[r2SCAN meta-GGA] Hg8N4ICl3 (space group P-3m1): volume = 27 Å³/atom
[r2SCAN+D3(BJ)] indium arsenide (InAs), Hg-on-In substitution (Hg_In), 1 in 16 (remark: doubtful): substitution energy = 1.5 eV
[DFT (PBEsol)] zirconium titanium nickel silicide (Zr3Ti4NiSi8) (space group Pm, #6), neutral missing Si atom (v_Si) (site 1 of 8), 32-atom cell: density of states within about 0.4 eV of the Fermi level = 0.617 states/eV per atom
[r2SCAN meta-GGA] Sr2Mg6Sn3 intermetallic (space group P31m, #157), neutral Sn antisite on the Sr site (Sn_Sr), 33-atom cell: mean outward shift of the defect site's first shell of neighbours = -0.013 Å, largest shift of a host atom = 0.159 Å